First-principles data

| Compound | Case | Method | Effective coordination of H atoms | Average bond length of H [Å] |
|---|---|---|---|---|
| co-substituted antipolar Pbca-HfO₂ with Y at a cation fraction of 3.12% and H at an anion fraction of 1.56% | relaxed lattice parameters and positions (zero stress), one Hf₃₁YO₆₃H SQS, no configurational averaging | r²SCAN+rVV10 | 3.0 | 2.143 |
| Pca2₁ ZrO₂ with 6.25% Sc on cation sites and 3.12% H on anion sites | relaxed lattice parameters and positions (zero stress), one Zr₃₀Sc₂O₆₂H₂ SQS, no configurational averaging | r²SCAN+rVV10 | 3.0 | 2.194 |